First-principles data

compound, symmetry, theory, net magnetic moment μ [μB/atom]
ScCo4Zn8, I4/mmm, r2SCAN meta-GGA, 0.44